| formula | system | functional | shortest N-Y bond length between adsorbate and surface [angstrom] | largest change in Si-N bond length on adsorption [angstrom] | largest change in C-N bond length on adsorption [angstrom] | largest change in Si-C bond length on adsorption [angstrom] |
|---|---|---|---|---|---|---|
| SiMe3(NMe2) adsorbed on bare bixbyite Y2O3(111) | intact molecule, surface coverage 0.52 nm^-2 | r²SCAN+rVV10 | 2.77 | 0.044 | 0.034 | -0.013 |